{"formula": "LiInCr4S8", "sg": "F-43m", "xc": "r²SCAN", "E_f [eV/atom]": -1.10}
{"formula": "KMgMnBr6", "sg": "P-31c", "xc": "r2SCAN+U+rVV10", "E_f [eV/atom]": -1.37}
{"formula": "RbCaNpBr6", "sg": "P-31c", "xc": "r2SCAN+U", "E_f [eV/atom]": -2.09}
{"formula": "FeCo6Ge", "sg": "P-6m2", "xc": "r²SCAN", "E_f [eV/atom]": 0.06}
{"formula": "NaCe2TaO6", "sg": "P21/c", "xc": "r2SCAN+U", "E_f [eV/atom]": -3.43}
{"formula": "CsNaRu2O8", "sg": "C2/m", "xc": "r²SCAN", "E_f [eV/atom]": -1.18}
{"formula": "HfCuGa2", "sg": "P4/mmm", "xc": "r²SCAN", "E_f [eV/atom]": -0.40}
{"formula": "Ba6Ag5Ge", "sg": "Immm", "xc": "r²SCAN", "E_f [eV/atom]": -0.31}